Calculated properties

With r²SCAN, we obtain for a film, in (100) orientation, of Ti-V-Al compound TiVAl2 (~8 Å slab cut parallel to {110} of the tetragonal parent structure, with Ga occupying the outermost Al sites) a computed band gap of 0.00 eV.

Calculations on a bismuth oxysulphide(100) slab (Pnnm) (thickness t = 3.8 Å) with GGA-PBEsol yield a computed band gap of 1.65 eV.

Calculations on the (110) surface of Rh-Pt compound RhPt (P4/nmm) (thickness t = 7.7 Å) with GGA-PBEsol yield a computed band gap of 0.00 eV.

Calculations on magnesium sulfide (MgS2) (Pa-3) with GGA-PBEsol yield a computed band gap of 2.34 eV.